Compound; Space group; Case; Method; Result
PbAt2; P63mc, hexagonal; two-dimensional crystal, N = 4 layers; HSE; conduction band minimum below the vacuum level 3.81 eV
SrTa4O11; P6322; Mg substituting for Ta (site 2 of 2), 1 in 8; GGA-PBEsol; "net spin magnetic moment per cell 3 μ_B; largest atomic spin magnetic moment 0.636 μ_B"
CsRb2Cr3Se6; Cm; -; PBEsol+DMFT; "largest long-lived d-shell local moment in the paramagnetic state 3.279 μ_B; largest instantaneous d-shell moment m_inst 3.470 μ_B"
Ru2CoAl2; I4/mmm; (001) surface, 14.0 Å film; r²SCAN; total magnetic moment per atom 0.61 μB per atom